First-principles data

Zr solute at the Σ11 (113)/[11̄0] symmetrical tilt grain boundary of bcc Mo, area per solute atom of 0.99 nm² by r2SCAN meta-GGA (remark: not checked against measurements) -> E(solute at its most stable site on either fracture surface) − E(solute on a substitutional site in bulk Mo) -1.05 eV